When the reaction O-Fe(acac)2* + H2O → O-Fe(OH)(acac)* + Hacac (co-reactant's ligand exchange; following O-H* + Fe(acac)3 → O-Fe(acac)2* + Hacac; the grafted Fe is bonded to one O of the surface) on α-cristobalite SiO2(101) with 4.9 single silanols per nm² (1.63 nm² cell) is calculated with r2SCAN+rVV10, the length of the new Fe-O bond in the product is 1.88 Å and the length of the new H-O bond in the product is 0.98 Å.

When the reaction Fe(CO)5 → Fe(CO)4* + CO (neutral ligand's displacement) on hydroxylated monoclinic HfO2(-111) surface with terminal and bridging OH densities of 2.3 and 2.3 nm⁻², respectively (1.31 nm² surface cell) is calculated with r2SCAN+rVV10, the length of the new Fe-O bond in the product is 2.13 Å.